Calculated properties

1. B1 ScSe, chlorine on the selenium site (Cl_Se), 1 in 16: r2SCAN meta-GGA electronic DOS in a window of about ±0.4 eV centered on the Fermi energy 0.633 states/eV per atom
2. Ag8 Mg1 Sr3 in #8, neutral interstitial strontium (Sr_i), 36-atom cell: HSEsol (remark: doubtful: a label or description may not fit the structure that was computed) electronic DOS in a window of about ±0.4 eV centered on the Fermi energy 0.418 states/eV per atom
3. Mo3 Se3 Te5 V1 in #156: r2SCAN+rVV10 electronic DOS in a window of about ±0.4 eV centered on the Fermi energy 0.135 states/eV per atom, spin polarization near the Fermi level 36.98 %, max. atomic spin moment ms 1.257 μ_B
4. In4NPAs2 in P-42m: HSE06 hybrid DFT electronic DOS in a window of about ±0.4 eV centered on the Fermi energy 0.086 states/eV per atom